Computed values

We ran HSE06 hybrid DFT on a (10-10)-oriented film of PtCo4Fe (approximately 10 Å thick, with Ni on the outermost Co sites) and found that its N(E) within ~0.2 eV of EF is 0.302 states/eV per atom, its spin polarization around the Fermi energy is -21.90 % and its largest local spin magnetic moment μ_spin is 3.399 μB.
When the WVGe4 (110) surface (C2/m) (film 12.2 angstroms in thickness) is calculated with DFT-LDA, the N(E) within ~0.2 eV of EF is 0.582 states/eV per atom.
When the FeVTi2 (110) surface (P4/mmm) (film 8.3 angstroms in thickness) is calculated with r2SCAN meta-GGA, the N(E) within ~0.2 eV of EF is 0.989 states/eV per atom.
We ran WC on the (010) surface of Pd3AgTe (P21/m) (9.4 Å film) and found that its N(E) within ~0.2 eV of EF is 0.460 states/eV per atom.
We ran HSEsol on a (11-20)-oriented film of InAu4Sc2Mg (~12 Å slab cut parallel to {110} of the cubic parent structure, with Sn occupying the outermost In sites) and found that its N(E) within ~0.2 eV of EF is 0.396 states/eV per atom.
We ran DFT (PBEsol) on the (110) surface of Ti2CoGa (P4/mmm) (9.8 Å film) and found that its N(E) within ~0.2 eV of EF is 1.065 states/eV per atom.
We ran r2SCAN+rVV10 on the In2Cu3 (0001) surface (P-3m1) (film 16.1 angstroms in thickness) and found that its N(E) within ~0.2 eV of EF is 0.333 states/eV per atom.
We ran DFT-LDA on CuAu3 (I4/mmm) (remark: doubtful) and found that its N(E) within ~0.2 eV of EF is 0.249 states/eV per atom.
When the CoLaGe3 (100) surface (I4mm) (film 6.5 angstroms in thickness) is calculated with HSE06 hybrid DFT, the N(E) within ~0.2 eV of EF is 0.299 states/eV per atom.
When AgAu2Nb (P4/mmm) is calculated with r2SCAN meta-GGA, the N(E) within ~0.2 eV of EF is 0.567 states/eV per atom and the mean carrier speed at the Fermi energy is 6.027 10⁵ m/s.
We ran r2SCAN+rVV10 on a two-dimensional crystal of FeTaTe2 (P3m1) (2-layer) and found that its N(E) within ~0.2 eV of EF is 0.210 states/eV per atom, its spin polarization around the Fermi energy is -92.47 % and its largest local spin magnetic moment μ_spin is 1.477 μB.
We ran rMS-RPBEl on the Rh3Ti2 (001) surface (I4/mmm) (film 14.9 angstroms in thickness) and found that its N(E) within ~0.2 eV of EF is 0.656 states/eV per atom.
When the Pt2Te (0001) surface (P63/mmc) (film 17.4 angstroms in thickness) is calculated with r2SCAN+SOC, the N(E) within ~0.2 eV of EF is 0.392 states/eV per atom.
When the Sn2ZnBa (001) surface (Cmcm) (film 9.5 angstroms in thickness) is calculated with HSE12s, the N(E) within ~0.2 eV of EF is 0.401 states/eV per atom.
We ran OFR2 on Ti2TaW2Mo4 (C2/m) and found that its N(E) within ~0.2 eV of EF is 0.756 states/eV per atom.
We ran r2SCAN meta-GGA on the Co8Ir (001) surface (I4/mmm) (film 7.0 angstroms in thickness) and found that its N(E) within ~0.2 eV of EF is 0.746 states/eV per atom, its spin polarization around the Fermi energy is -62.85 % and its largest local spin magnetic moment μ_spin is 2.061 μB.